DFT results

Sm<sub>2</sub>Au<sub>2</sub>Cd in P4/mbm, No. 127 by PBEsol, harmonic => mean force constant of Au by PBEsol 86 N/m
half-Heusler ErAuPb by PBEsol, harmonic => mean force constant of Au by PBEsol 118 N/m